Computed values

| Crystal | Space group | System | Method | Result |
|---|---|---|---|---|
| SnSrO₃ | Imma | (0 1 1) surface, O-terminated, with Sn beneath and, on the other side, Sr-terminated, with 2 O beneath | r2SCAN | mean surface energy 1.80 J/m²; filled surface states above valence top 0.83 eV; mean tensile surface stress averaged over directions -0.1 N/m |
| perovskite-type Rh₃CeB | - | (1 1 0) surface, CeRhB-terminated, with 2 Rh beneath and, on the other side, terminated by 2 Rh, with CeRhB beneath | r2SCAN | mean surface energy 1.99 J/m²; mean tensile surface stress averaged over directions 1.3 N/m |
| AlZnPt₂Ca₂ | Ibam | (1 1 0) surface, terminated by half a layer of Pt, with Ca beneath and, on the other side, terminated by half a layer of Pt, with Pt and Ca beneath | r2SCAN | mean surface energy 1.08 J/m²; mean tensile surface stress averaged over directions 0.7 N/m |
| Al₂₀V₂Gd | Fd3̄m | (1 0 0) surface, terminated by Gd (out of GdAl₄), with 4 Al beneath and, on the other side, terminated by 2 Al, with 4 Al (out of GdAl₄) and 2 Al beneath | r2SCAN | mean surface energy 1.23 J/m²; mean tensile surface stress averaged over directions 2.5 N/m |
| D023 Al₃Ti | - | (1 0 1) surface, terminated by half a layer of Al, with Al, Al, Al and Ti beneath and, on the other side, terminated by half a layer of Al, with Al and Ti beneath | r2SCAN | mean surface energy 1.89 J/m²; mean tensile surface stress averaged over directions 2.1 N/m |
| Rh₆ScP₄ | P6̄ | (0001) surface, ScRh₃P-terminated, with Rh₃P₃ beneath and, on the other side, Rh₃P₃-terminated, with ScRh₃P beneath | r2SCAN | mean surface energy 1.86 J/m²; mean tensile surface stress averaged over directions 1.3 N/m |
| Ti₃La₂Li₂O₁₀ | I4/mmm | (1 0 1) surface, Li-terminated, with O beneath and, on the other side, O-terminated, with La beneath | r2SCAN | mean surface energy 1.11 J/m²; filled surface states above valence top 0.55 eV; mean tensile surface stress averaged over directions 1.0 N/m |
| ZnGeAsP | R3m | (10-11) surface, ending in As over Ge and, on the other side, ending in Zn over P | r2SCAN | mean surface energy 1.02 J/m²; mean tensile surface stress averaged over directions 1.5 N/m |
| ZnIr₃Sc₄ | R3̄m | (011̄2) surface, terminated by half a layer of IrZn, with 2 Sc beneath | r2SCAN | mean surface energy 1.85 J/m²; mean tensile surface stress averaged over directions 2.4 N/m |
| C14 Os₂Sm | - | (101̄1) surface, Os-terminated, with SmOs beneath and, on the other side, SmOs-terminated, with Sm beneath | r2SCAN | mean surface energy 2.11 J/m²; mean tensile surface stress averaged over directions 3.4 N/m |
| SnHgCu₂SeS₃ | Cm | (1 1 0) surface, terminated by half a layer of Hg, with Se beneath and, on the other side, terminated by half a layer of Hg, with S beneath | r2SCAN | mean surface energy 0.40 J/m²; mean tensile surface stress averaged over directions 0.0 N/m |
| SnCaSr₂Te₄ | P2/m | (1 0 1̄) surface, SrSnTe₂-terminated, with SrCaTe₂ beneath and, on the other side, SrCaTe₂-terminated, with SrSnTe₂ beneath | r2SCAN+rVV10 | mean surface energy 0.41 J/m²; filled surface states above valence top 0.27 eV; mean tensile surface stress averaged over directions 0.5 N/m |
| CrHo₃B₇ | Cmcm | (0 1 0) surface, terminated by 2 B, with Ho beneath and, on the other side, terminated by 2 B, with 2 Ho beneath | r2SCAN | mean surface energy 2.04 J/m²; mean tensile surface stress averaged over directions 3.2 N/m |
| Ag2HgSnS4 | I-42m | (101) surface, ending in half a plane of Hg over S | r2SCAN+rVV10 | mean surface energy 0.44 J/m²; mean tensile surface stress averaged over directions 0.1 N/m |
| NbHf₃O | Pm3̄m | (1 0 0) surface, HfNb-terminated, with Hf₂O beneath and, on the other side, Hf₂O-terminated, with HfNb beneath | r2SCAN | mean surface energy 1.87 J/m²; mean tensile surface stress averaged over directions 3.1 N/m |
| Ga₃Ir | P4₂/mnm | (0 0 1) surface, Ga-terminated, with half a layer of Ga and IrGa beneath and, on the other side, terminated by half a layer of Ga, with IrGa beneath | r2SCAN | mean surface energy 0.91 J/m²; mean tensile surface stress averaged over directions 1.4 N/m |
| clathrate-II Na₂CsSi₁₇ | - | (1 1 0) surface, terminated by 2 Si, with Na and 3 Si beneath and, on the other side, terminated by 2 Si, with 3 Si beneath | r2SCAN | mean surface energy 0.93 J/m²; mean tensile surface stress averaged over directions -0.5 N/m |
| ordered YMg₀.₂₅Zn₀.₇₅ | Pmmm | (0 1 1) surface, terminated by Mg (out of YMg), with YZn beneath and, on the other side, terminated by Y (out of YMg), with YZn beneath | r2SCAN | mean surface energy 1.22 J/m²; mean tensile surface stress averaged over directions 0.7 N/m |
| Ge₃Te₂Se | P3m1 | (101̄0) surface, terminated by half a layer of GeSe, with GeTe beneath | r2SCAN+rVV10 | mean surface energy 0.50 J/m²; mean tensile surface stress averaged over directions 0.3 N/m |
| FeTi2(PO4)3 | R-3c | (10-11) surface, ending in O over O and O and, on the other side, ending in Ti over O | r2SCAN | mean surface energy 1.17 J/m²; mean tensile surface stress averaged over directions 1.1 N/m |
| Fe₂Sc₃Si₃ | Cmcm | (0 0 1) surface, Sc-terminated, with Fe beneath and, on the other side, ScSi-terminated, with Sc beneath | r2SCAN | mean surface energy 1.66 J/m²; mean tensile surface stress averaged over directions 0.8 N/m |
| ZnRh₅Sc₂B₂ | P4/mbm | (1 1 0) surface, terminated by 2 Zn, with ScRh₂ beneath and, on the other side, ScRh₂-terminated, with B beneath | r2SCAN | mean surface energy 2.14 J/m²; mean tensile surface stress averaged over directions 1.9 N/m |
| ordered Ta₀.₅Nb₀.₅SiAs | P4mm | (0 0 1) surface, As-terminated, with Nb beneath and, on the other side, As-terminated, with Ta beneath | r2SCAN | mean surface energy 0.94 J/m²; mean tensile surface stress averaged over directions 2.1 N/m |
| In₆Y₁₁Ge₄ | I4/mmm | (1 1 0) surface, Y₄In₆Ge₂-terminated, with Y₄In beneath and, on the other side, Y₄In-terminated, with Y₅Ge₂ beneath | r2SCAN | mean surface energy 1.21 J/m²; mean tensile surface stress averaged over directions 0.9 N/m |
| AuNi₃Si₆ | R3̄m | (0001) surface, Au-terminated, with Si beneath and, on the other side, Si-terminated, with Ni beneath | r2SCAN | mean surface energy 1.38 J/m²; mean tensile surface stress averaged over directions -0.6 N/m |
| In₅CoCe | P4/mmm | (1 0 0) surface, terminated by 3 In, with CeCoIn₂ beneath and, on the other side, CeCoIn₂-terminated, with 3 In beneath | r2SCAN | mean surface energy 0.95 J/m²; mean tensile surface stress averaged over directions 0.9 N/m |
| SeS | P1 | (0 1 1̄) surface, S-terminated, with half a layer of Se and SeS beneath and, on the other side, S-terminated, with half a layer of Se and Se beneath | r2SCAN+rVV10 | mean surface energy 0.21 J/m²; mean tensile surface stress averaged over directions 0.1 N/m |
| Sn₂CdBeAs₄ | I4̄ | (0 0 1) surface, terminated by half a layer of CdSn, with 2 As beneath | r2SCAN+rVV10 | mean surface energy 0.99 J/m²; empty surface states below conduction bottom 0.22 eV; mean tensile surface stress averaged over directions 1.6 N/m |
| Nb₄SnBa₆O₁₈ | R3̄m | (101̄7) surface, BaO-terminated, with O, BaO, BaO and Ba beneath and, on the other side, BaO-terminated, with O and Ba beneath | r2SCAN | mean surface energy 1.01 J/m²; filled surface states above valence top 0.41 eV; empty surface states below conduction bottom 0.46 eV; mean tensile surface stress averaged over directions 1.9 N/m |
| Ag2InAlTe4 | I-4 | (101) surface, ending in Te over In and, on the other side, ending in Ag over Te and Ag | r2SCAN+rVV10 | mean surface energy 0.41 J/m²; mean tensile surface stress averaged over directions 0.2 N/m |
| Sn₄Cu₄Dy₃ | Immm | (0 0 1) surface, Dy-terminated, with 2 Cu beneath and, on the other side, DySn₂-terminated, with Dy beneath | r2SCAN | mean surface energy 1.31 J/m²; mean tensile surface stress averaged over directions 1.0 N/m |
| Sr2LuIrO6 | P21/c | (001) surface, ending in O over 2 Sr and, on the other side, ending in 2 O over LuIr | r2SCAN | mean surface energy 1.29 J/m²; mean tensile surface stress averaged over directions 0.5 N/m |